Calculated properties

| Formula | Symmetry | Case | Theory | Remark | Result |
|---|---|---|---|---|---|
| hydroxylated anatase TiO2(001), with 4.7 terminal OH per nm² | - | surface Ti atom (bonded to 5 O, and to N of the adsorbate; 1.5 Å below the adsorbate-free surface's top heavy atom) beside intact adsorbed SiMe2(NMe2)2, coverage 0.78 per nm² | r²SCAN ΔSCF on r²SCAN+rVV10 geometries | its lab check passed, but had no case like this; the real surface's full reconstruction is left out; at best metastable, as a reacted form is lower; less sure, as electrons probably drifted into a level that the hole pulls down; less sure for a transition metal in a compound | core-level Ti 2p3/2 binding-energy shift (relative to the substrate's own line) -0.31 eV; final-state (screening) part of the Ti 2p3/2 shift (relative to the substrate's own line) -0.12 eV |
| glassy La2Si2O7 | - | reaction Si-O + CH3OH → Si-OCH3 + H-O of one molecule with one Si-O bond, at one 1.63 Å bond picked for a low transition state and for a low product, with the attacked Si bonded to 4 O, and the leaving O to 1 Si and 2 La at angles of 100° and 130° to the bond | PBE0-D3(BJ) on r²SCAN+rVV10 geometries | the same calculation in r2SCAN+rVV10 missed its lab check on reaction energies; a learned potential made the glass; other bonds change too; the search is unsure in glasses with a metal; includes a lasting rearrangement of the glass | reaction energy (from the free gas and the empty glass, negative if favourable) -0.75 eV |
| a-InGaZnO (In:Ga:Zn = 3:1:1) | - | O atom (bonded to 2 In and 2 Ga; 2.81 Å from the defect) at an O vacancy (charge 0; the missing O was bonded to 1 In and 2 Ga; nearest metals In at 1.4 Å, Ga at 1.8 Å, Ga at 2.3 Å, In at 3.5 Å and In at 3.5 Å) | LAK on r²SCAN geometries | such values missed their lab check; a learned potential made the glass; it may ionize in a larger cell | quadrupole coupling C_Q of ¹⁷O 2.56 MHz |
| amorphous In-Ga oxide (In:Ga = 2:1) | - | O atom (bonded to 3 Ga; 3.58 Å from the defect) at interstitial H (charge -1; as a hydroxyl; nearest metals Ga at 2.3 Å, In at 2.4 Å, In at 2.5 Å, In at 2.7 Å and In at 2.8 Å) | LAK on r²SCAN geometries | such values missed their lab check; a learned potential made the glass; it may ionize in a larger cell; metals trap two of the electrons, and in HSE06 such forms are almost never as stable as charge +1 | quadrupole coupling C_Q of ¹⁷O 5.68 MHz |
| substitutional Al on the Si site near the interface of Si3N4 on the polar faces of Al0.25Ga0.75N | - | 2.6 Å into the amorphous Si3N4 from interface 1, the metal face, (0001), of Al0.25Ga0.75N against Si3N4, at a site bonded to 4 N, Fermi level at the VBM of Al0.25Ga0.75N, against fcc Al and Si | HSE06 hybrid DFT | one site in one model; the defect moves or rebonds away from this site; not converged with the cell's size; a hybrid's energy for a metal is a doubtful reference; not checked against measurements | formation energy (charge +2) -0.67 eV; formation energy (charge +1) 0.39 eV |
| Mg at the Ru(0001)/N-terminated wurtzite AlN(000-1) coincidence interface | - | interfacial solute density of one atom per 0.76 nm², 4:3 surface cells in coincidence at 30°, AlN side strained by 0.5% and 0.5% | r2SCAN meta-GGA | this method missed its lab check; an idealized interface, with no sites tried inside the AlN | Rice-Wang change in the work of separation per solute atom (negative if embrittling) (solute on the Ru fracture surface) 0.06 eV; change in the work of separation per area (solute on the Ru fracture surface) 0.01 J/m² |
| densified a-SiO2 with one extra In atom | - | for q = +1, averaged over cells with only the lowest-energy site of each counted | r2SCAN meta-GGA | the glass is a bond-switching model | Bader charge of In 0.92 e; net spin moment 0.0 μB |
| zinc-blende indium monophosphide | No. 216 | interstitial hydrogen complexed with oxygen substituting for phosphorus (H_i–O_P), charge +1, spin 1/2, about C3v symmetry, nucleus: O with 1 H at 0.99 Å and 3 In at 2.39 to 2.41 Å, part of the defect, 0.99 Å from the atom with the most spin | DD-PBE0 on HSE06 geometries | this charge is never the stable one | isotropic ¹⁷O hyperfine coupling a -126 MHz; axial ¹⁷O hyperfine coupling b (A∥ = a + 2b) -8.47 MHz; quadrupole coupling eQVzz/h of ¹⁷O -4.02 MHz; net spin on the atom (in its Voronoi cell) 0.061 electrons |
| MoI4(a) → MoI3(a) + I(a) on the Mo(110) surface with a preadsorbed zinc density of 14.3 atoms/nm² | - | A = 1.12 nm² | rev-vdW-DF2 | this method missed its lab check on clean surfaces' barriers | activation barrier from the adsorbed reactant 0.36 eV; energy of the transition state relative to the gas-phase reactant -2.54 eV |
| amorphous SiO2 with 4.1 OH per nm² | - | band of the bend of CH bonded to two C and Ru (mixed with the C-C stretch of CH bonded to two C and Ru; the 2nd highest in wavenumber of 4 such; 2 modes per cell) at the reacting site before the step O-H* + O-Ru(C5H5)* → (O)2Ru* + CpH (earlier: RuCp2 binds at O-H and loses Cp as CpH), 1.5 nm² cell | DFT (PBEsol) | not checked against measurements; one small patch, and a learned potential made the glass | infrared intensity (per cell, field normal to the surface) 1.3 km/mol |
| amorphous ternary oxide containing indium and zinc in a mole ratio of 2 to 1 | - | O atom (bonded to 3 In; 2.95 Å from the defect) at an O vacancy with one H 3.3 Å away (charge -1; as H on metal; the missing O was bonded to 3 In and 1 Zn; the metals nearest to the vacant site are In at 1.8 Å, In at 1.9 Å, In at 2.0 Å, In at 3.4 Å and In at 3.5 Å) | LAK on r²SCAN geometries | such values missed their lab check; a learned potential made the glass; metals trap two of the electrons, and in HSE06 such forms are almost never as stable as charge +1 | quadrupole coupling C_Q of ¹⁷O 5.13 MHz |
| a-InGaZnO (In:Ga:Zn = 1:4:1) | - | O atom (bonded to 2 In, 1 Ga and 1 Zn; 3.67 Å from the defect) at interstitial H (charge +1; as a hydroxyl; nearest metals Ga at 2.3 Å, Ga at 2.4 Å, Ga at 2.7 Å, Ga at 3.0 Å and Ga at 3.0 Å) | r2SCAN meta-GGA | such values missed their lab check; a learned potential made the glass | quadrupole coupling C_Q of ¹⁷O -2.32 MHz; field-gradient asymmetry η 0.88 |